First-principles data

r²SCAN predicts that Ba2Mg6In3 (P-62m) (remark: metallic, and in good metals electrons carry most of the heat) has a bulk modulus divided by modulus of rigidity of 1.98, a compressional wave velocity of 3.73 km/s, a transverse speed of sound of 2.05 km/s, an average sound velocity of 2.28 km/s, a Debye temperature of 218 K and a minimum phonon thermal conductivity of 0.45 W m-1 K-1.